According to r2SCAN meta-GGA, the (100) facet of Ti6Ga2O (Fm-3m) (terminated by Ti4O over Ti2Ga2) has a vacuum work function of 4.00 eV.
According to r2SCAN meta-GGA, the (10-11) facet of Ba3V2O3S4 (P63) (terminated by BaS over V) has a vacuum work function of 3.40 eV.
At the r2SCAN meta-GGA level, the (110) surface of ThMg2 (Fd-3m) (ending in ThMg over Mg) shows a vacuum work function of 3.52 eV.
At the r2SCAN meta-GGA level, the (001) facet of Ti4AgIn5 (P4/mmm) (terminated by Ag over In) shows a vacuum work function of 4.13 eV.
At the r2SCAN meta-GGA level, the (21-2) facet of Nb3S5 (P1) (terminated by NbS5 over 5 Nb) shows a vacuum work function of 4.16 eV.
According to r2SCAN meta-GGA, the (0001) facet of TaMn2 (P63/mmc) (terminated by Ta over Mn) has a vacuum work function of 4.43 eV.
According to r2SCAN meta-GGA, the (211) facet of Mg10Ir19B16 (I-43m) (terminated by B over B and Mg2Ir2) has a vacuum work function of 4.63 eV.
According to r2SCAN meta-GGA, the (112) facet of TiMnPd6 (P4/mmm) (terminated by TiMnPd6 over TiMnPd6) has a vacuum work function of 4.71 eV.
According to r2SCAN meta-GGA, the (100) facet of CoGa4 (Im-3m) (terminated by half a layer of Ga over Co) has a vacuum work function of 3.49 eV.
According to r2SCAN meta-GGA, the (10-10) facet of Ti5Si3C (P63/mcm) (terminated by Si over Ti) has a vacuum work function of 4.57 eV.
At the r2SCAN meta-GGA level, the (10-12) facet of GdCuGe (P63/mmc) (terminated by CuGe over 2 Gd) shows a vacuum work function of 3.93 eV.
At the r2SCAN meta-GGA level, the (10-11) facet of MoAl5 (R-3c) (terminated by Al over Al, Al and Mo) shows a vacuum work function of 4.24 eV.
As measured, ZrAl3 (phase not stated) has a work function of 3.31 eV (1400 K, approximate). According to r2SCAN meta-GGA, the (110) surface of L12 ZrAl3 (Pm-3m) (ending in half a plane of Al over ZrAl) has a vacuum work function of 4.20 eV.
At the r2SCAN meta-GGA level, the (010) facet of La2ZnRhO6 (P21/c) (terminated by 2 O over La) shows a vacuum work function of 5.15 eV.
At the r2SCAN meta-GGA level, the (111) facet of delta-Ti3Hg (terminated by Ti3Hg over Ti3Hg) shows a vacuum work function of 4.40 eV.
At the r2SCAN meta-GGA level, the (100) facet of L21 Ni2MnSn (terminated by 2 Ni over MnSn) shows a vacuum work function of 4.37 eV.